Computed values

Crystal & Symmetry & System & Functional & Remark & Isotropic ⁶⁷Zn hyperfine coupling a [MHz] & Axial ⁶⁷Zn hyperfine coupling b (A∥ = a + 2b) [MHz] \\
\hline
wurtzite ZnO & P63mc & Li on Zn's site next to N on O's site, charge -1, spin 1/2, about C3v symmetry, nucleus: Zn with 1 N at 1.93 Å and 3 O at 1.98 to 2.02 Å, 1.93 Å from the atom with the most spin, mean of 3 alike & r2SCAN on HSE06 geometries & the isotropic part lacks core polarization & -28.6 & -2.77 \\